DFT results

AlIn2Ga3Sb6 (P31m) by optB88-vdW (remark: doubtful: it includes the strain energy of another functional's geometry) → ΔH_mix relative to InGaSb2 (P3m1) and AlGaSb2 (P3m1) -2.893 meV per atom